Simulation summary

| crystal | system | functional | remark | out-of-plane polarization at the film center normalized to the bulk value [%] |
|---|---|---|---|---|
| a shorted capacitor of wurtzite Al0.67Sc0.33N (0001) between Pt(111) electrodes | 8 cation planes thick, ordered alloy with zigzag chains of the rarer cation, fcc Pt strained to fit the film, abrupt single-domain model, with Ti in place of the metal of the electrode's first plane at its top interface, polarized toward the top interface | r²SCAN+rVV10 | not checked against measurements; an electrode reconstructed | 95 |